DFT results

According to r²SCAN, ErCrO4(OH) (P21/c) (remark: 4f levels left out) has a theoretical electronic band gap of 2.76 eV. At the r2SCAN+U level, RuPtCoO₆ (P3̄1c, no. 163) shows a volume per atom of 10.7 Å^3/atom. According to r²SCAN, RhPdTe (P2₁/m, no. 11) has a R at λ = 450 nm of 51 %, a R at λ = 550 nm of 52 %, a R at λ = 633 nm of 54 % and a R at λ = 650 nm of 55 %. According to r2SCAN+rVV10, ScLaSe₃ (Pnma, no. 62) has an elastic shear modulus of 37.5 GPa, a Young's modulus of 95.7 GPa, a Poisson's ratio ν of 0.28, a volumetric mass density of 5.74 g/cm3, a bulk modulus B of 70.1 GPa and a universal anisotropy factor AU of 0.51. According to r2SCAN+rVV10, Bi₂Sn₂Hg (P4/mbm, no. 127) has a Vzz(Sn) of 3.51 ×10²¹ V/m², a quadrupole asymmetry parameter for tin of 0.00, a Vzz(Bi) of -22.9 ×10²¹ V/m², a quadrupole asymmetry parameter for bismuth of 0.18, a magnitude of CQ(Bi) of 234 MHz and a Bi NQR frequency ν_NQR (highest line) of 38.8 MHz. At the r2SCAN+rVV10 level, Bi₆Au₂PtRh (P2₁/c, no. 14) shows a shortest Rh–Bi distance of 2.73 Å, a shortest Pt–Bi distance of 2.77 Å and a shortest Au–Bi distance of 2.84 Å. At the r²SCAN level, Au₅Ge₂Sb₂ (C2/m, no. 12) shows an Au 5d projected DOS at the Fermi level (states/eV per Au atom) of 0.12, a Ge 4s projected DOS at the Fermi level (states/eV per Ge atom) of 0.10, a Ge 4p projected DOS at the Fermi level (states/eV per Ge atom) of 0.50, a Sb 5s projected DOS at the Fermi level (states/eV per Sb atom) of 0.049 and a Sb 5p projected DOS at the Fermi level (states/eV per Sb atom) of 0.62. According to r2SCAN+rVV10, C₉H₄CoN₂O₄ (P2₁/c, no. 14) has a theoretical minimum direct band gap of 1.87 eV. According to r²SCAN, Ir₄Yb₃Ge₁₃ (Pm3̄n, no. 223) has a net magnetization of 0.02 Bohr magnetons per atom. At the r²SCAN level, MgHf2ZrN (P4/mmm) shows a Hf 5d projected DOS at the Fermi level (states/eV per Hf atom) of 0.71, a Zr 4d projected DOS at the Fermi level (states/eV per Zr atom) of 0.96 and a N 2p projected DOS at the Fermi level (states/eV per N atom) of 0.11. According to r²SCAN, RuY₃O₇ (Amm2, no. 38) has a Vzz(Ru) of 6.23 ×10²¹ V/m², a quadrupole asymmetry parameter for ruthenium of 0.34, a magnitude of CQ(Ru) of 69.3 MHz and a Ru NQR frequency ν_NQR (highest line) of 20.3 MHz. According to r2SCAN+U, Cr₂CuAgO₄ (P6̄m2, no. 187) has an oxygen 2p occupation number per atom of 5.1 and an occupied O 2p band center relative to the valence band maximum of -4.69 eV. At the r2SCAN+rVV10 level, Ba3Au (Cmcm) shows a shortest Ba–Au distance of 3.27 Å. At the r²SCAN level, AlScB₃ (Cmcm, no. 63) shows a bulk modulus of 189 GPa. According to r²SCAN, Ti6GaN (R-3) has an average Bader charge of Ti of 0.61 e, an average Bader charge of Ga of -1.58 e and an average Bader charge of N of -2.05 e. According to r²SCAN, Pd₃Ca₂As₅ (Ibam, no. 72) has a resistivity–mean free path product along the worst axis of 46.4 ×10⁻¹⁶ Ω m².